Calculated properties

Calculations on HgPb5S3Te3 (P3m1) with MS2 yield a formation energy of -0.17 eV per atom. With r2SCAN+rVV10, we obtain for Au3Ag4In5 (P3m1) (remark: doubtful: it includes the strain energy of another functional's geometry) a formation energy of 0.03 eV per atom.